## EuNpO4 in R-3m
r2SCAN+U results
ρλ along the worst axis: 534 ×10⁻¹⁶ Ω m²
transport spin polarization: 100 %

## Ir2BaGe2 in Fddd, orthorhombic
r2SCAN results
ρλ along the worst axis: 43.2 ×10⁻¹⁶ Ω m²

## Sc3Ru2Ge3 in Cmcm
r2SCAN results
ρλ along the worst axis: 58.6 ×10⁻¹⁶ Ω m²

## OsIn2Ba3O9 in Immm, orthorhombic
r2SCAN results
ρλ along the worst axis: 522 ×10⁻¹⁶ Ω m²
transport spin polarization: 100 %